First-principles data

| Compound | Symmetry | Case | Method | Remark | Result |
|---|---|---|---|---|---|
| rutile SnO2 | P42/mnm | Si on Sn's site, charge 0 | DFT (r2SCAN) | such values missed their lab check, which had only other elements | initial-state Sn 3d core-level shift (CLS) in binding energy vs. pristine bulk, mean over 2 atoms 3.1 Å from the defect centre 0.16 eV; initial-state Sn 3d core-level shift (CLS) in binding energy vs. pristine bulk, mean over 4 atoms 3.6 Å from the defect centre 0.04 eV |
| α-SnO | - | tin–oxygen divacancy (V_{Sn}–V_{O}), q = 0 | DFT (r2SCAN) | such values missed their lab check, which had only other elements | initial-state Sn 3d core-level shift (CLS) in binding energy vs. pristine bulk, mean over 2 atoms 2.9 Å from the defect centre 0.05 eV; initial-state Sn 3d BE shift vs. pristine bulk (one atom, 3.0 Å from defect center) 0.08 eV; initial-state Sn 3d BE shift vs. pristine bulk (one atom, 3.7 Å from defect center) -0.22 eV; Sn 3d binding energy shift from the defect-free crystal in the initial-state approximation, for one atom 3.8 Å from the defect centre (lower value of 2 site types at this distance) -0.24 eV; Sn 3d BE shift vs. defect-free bulk in the initial-state approximation (single atom 3.8 Å from the defect centre, higher-valued of 2 environments at this distance) -0.04 eV; Sn 3d binding energy shift from the defect-free crystal in the initial-state approximation, for one atom 3.9 Å from the defect centre (lower value of 2 site types at this distance) -0.11 eV |